B19 WIr, monocrystalline with (001) top facet, current flow along [010], zero surface specularity by r2SCAN + a Boltzmann size-effect model (remark: not checked against measurements; its bulk resistivity comes from a calculation that missed its lab check) -> 295 K resistivity of a square nanowire, 5 nm × 5 nm cross-section 21.0 μΩ cm, 295 K resistivity of a square nanowire, 10 nm × 10 nm cross-section 16.8 μΩ cm, 295 K resistivity of a square nanowire, 20 nm × 20 nm cross-section 14.3 μΩ cm
SiF2I2(ads) → SiFI2(ads) + F(ads) on Si-terminated tetragonal WSi2(112) by harmonic transition-state theory on optB88-vdW//rev-vdW-DF2 (remark: the same calculation in rev-vdW-DF2 missed its lab check on barriers; the surface itself rearranges; a lower path, on which other bonds change too, may exist) -> log10(k_rev/s⁻¹) at 300 °C, per site at unit coverages -5.0
corundum-type Ga2O3, platinum-for-gallium substitution (Pt_{Ga}) by r2SCAN with HSE06 band edges (remark: a further charge may be stable) -> most positive stable charge state 2 e, lower limit of the stable charge states 0.00 e
a-Al2O3 with OH coverage of 7.2 nm⁻², O atom (bonded to C and Ti, and to Al of the surface) of intact adsorbed Ti(OMe)4, at a coverage of 0.90/nm² by r2SCAN ΔSCF on r2SCAN+rVV10 geometries (remark: not checked against measurements; one small patch, and a learned potential made the glass; the surface is metastable, as it has a lower form) -> core-level O 1s binding-energy shift (relative to O bonded to C and Ti in gaseous Ti(OMe)4) 0.70 eV, initial-state part of the O 1s shift (relative to O bonded to C and Ti in gaseous Ti(OMe)4) 1.34 eV, final-state (screening) part of the O 1s shift (relative to O bonded to C and Ti in gaseous Ti(OMe)4) -0.64 eV
second transition state for cleavage of the Si-N bond in the silicon nitride cluster model Si(NHSiH3)2(NH2)-NH2 by aqueous HF2⁻, 3 further explicit waters, etchant at 1 mol/L, associative path; at this point: Si-N breaks by ωB97M-V/SMD//B3LYP-D4 -> Si(central)–N(leaving) Wiberg index 0.12, q_IAO(central Si) 1.81 e, leaving-nitrogen IAO charge -0.84 e
amorphous phase of In-Ga-Zn-O with 3:1:1 cation stoichiometry, Ga atom (bonded to 5 O; 3.71 Å from the defect) at an O vacancy holding two H (charge +2; as one H on metal and a hydroxyl; the missing O was bonded to 3 In; nearest metals In at 1.8 Å, In at 2.5 Å, In at 2.7 Å, Zn at 3.3 Å and In at 3.5 Å) by DFT (r2SCAN) (remark: not checked against measurements; a learned potential made the glass; without the cell's charged background, about 0.2 eV higher per unit of positive charge; with the core hole its sign may differ) -> initial-state Ga 1s core-level shift (CLS) from the mean Ga binding energy in the defect-free film -0.41 eV, initial-state contribution to the Ga 1s binding energy shift, referenced to the same atom with no defect present -0.17 eV
180° domain boundary on (10-10) in wurtzite Al0.926Sc0.037B0.037N, zigzag inversion domain wall IDB*, one random distribution of the alloying elements, 216 sites in the model by HSE06 on r2SCAN+rVV10 geometries (remark: not checked against measurements) -> domain wall energy density 232 mJ/m², mean energy barrier for one-step propagation of a planar domain wall 516 mJ/m²
hydrogen interstitial defect in a-Ga-Zn-O, Ga/Zn = 1/1, in charge state -1, bonded as H–O(Ga)(Zn)2 with O–Ga 2.02 Å and O–Zn 2.11, 2.12 Å, next O 1.73 Å from H by DFT (r2SCAN) (remark: a learned potential made the glass; this method's wavenumbers just missed their lab check) -> O-H stretching mode frequency (harmonic) 3328 cm^-1, d_O-H 0.983 Å, net charge on H by Bader partitioning 0.59 e
bare Ge(100) in the p(2×2) buckled-dimer reconstruction, methylsilane adsorbed, lateral cell area: 1.28 nm² by transition-state theory on r2SCAN+rVV10 -> activation energy for molecular desorption from the Arrhenius equation at 250 °C 0.44 eV, lg(A/s⁻¹) for desorption of the undissociated molecule, T = 250 °C 15.5, log10[k_des,mol (s⁻¹)] at 150 °C 10.2, log10[k_des,mol (s⁻¹)] at 250 °C 11.2, log10[k_des,mol (s⁻¹)] at 350 °C 11.9, log10[k_des,mol (s⁻¹)] at 450 °C 12.3
hexagonal Ni3Sn by DFT (r2SCAN) (remark: not checked against measurements) -> Ni s-orbital share of the PDOS at E_F 4 %, Ni p-orbital share of the PDOS at E_F 3 %, Ni d-state weight in the summed PDOS at E_F 80 %, Sn s-orbital share of the PDOS at E_F 2 %, Sn p-orbital share of the PDOS at E_F 11 %
Ir1 P2 (P2_1/c) by r2SCAN+rVV10//rev-vdW-DF2 (remark: not checked against measurements) -> harmonic formation enthalpy at 298 K relative to solid Ir and black P -0.823 eV atom⁻¹
the gas-phase dissociative ionization e⁻ + GeCl4 → GeCl3 + Cl⁺ + 2 e⁻ by PBE0-D3(BJ)//ωB97X-D3(BJ) (remark: not checked against measurements) -> thermodynamic threshold energy at 0 K 16.68 eV